DFT results

Compound & Space group & Case & Method & Remark & Surface energy [J/m2] \\
\hline
Sc4FeAl3 & Im-3m & (110) surface & r2SCAN & - & 1.41 \\
Hg5Pb & Pmmn & (032) surface & PBEsol & - & 0.35 \\
CaMnO3 & Pnma & (100) surface & r2SCAN+U & - & 1.39 \\
ThCo2Ni3 & Cmmm & (131) surface & r2SCAN & - & 2.04 \\
La4O4TeS2 & Amm2 & (013) surface & r2SCAN & - & 0.71 \\
zinc chloride & I-42d & (110) surface & r2SCAN+rVV10 & - & 0.40 \\
ottemannite Sn2S3 & Pnma & (102) surface & r2SCAN+rVV10 & - & 0.31 \\
Tl4As2S5 & Cm & (010) surface & r2SCAN+rVV10 & - & 0.29 \\
CaY3In4 & R-3m & (0001) surface & r2SCAN+rVV10 & - & 1.04 \\
HfTi2C & Cmmm & (100) surface & r2SCAN & - & 1.98 \\
Hf4O & Cmce & (221) surface & r2SCAN & - & 2.01 \\
aluminum tetraoxycarbide & Cmc21 & (021) surface & r2SCAN+rVV10 & may be polar & 2.03 \\
Y3Ni2Ge3 & Cmcm & (041) surface, without spin polarization & r2SCAN & - & 1.19 \\
ordered Ba1.5Ca1.5SbN & P63/mmc & (11-20) surface & r2SCAN+rVV10 & - & 0.77 \\
V5Ga2C3 & R-3m & (01-12) surface & r2SCAN & - & 2.05 \\
HgP2 & P-3m1 & (0001) surface & r2SCAN+D4 & - & 0.17 \\
HfTeO5 & C2/c & (001) surface & r2SCAN+rVV10 & - & 1.42 \\
Zr6CuBi2 & P-62m & (21-30) surface & r2SCAN & - & 1.51 \\
Li2Zr12O25 & P1 & (001) surface & r2SCAN & - & 0.76 \\
YMo2SbO9 & C2/c & (100) surface & r2SCAN+rVV10 & - & 0.69 \\
fingerite (Cu11V6O26) & - & (1-10) surface & r2SCAN+U & - & 0.55 \\
HfRe & Pm-3m & (210) surface & r2SCAN & - & 2.91 \\
Cs2TlMoF6 & Fm-3m & (111) surface & r2SCAN+U & may be polar & 0.43 \\
V13Re2 & P-1 & (1-10) surface & r2SCAN & - & 2.89 \\